DFT results

[PBEsol on HSE06 geometries] quartz-type germanium dioxide, boron on the germanium site, charge +1, spin 1, about C1 symmetry, nucleus: Ge with 4 O at 1.73 to 1.81 Å, 3.35 Å from the atom with the most spin (remark: a lower, rearranged state exists): nuclear quadrupole coupling constant CQ of ⁷³Ge = -31.6 MHz, Voronoi spin population of the atom = -0.003 electrons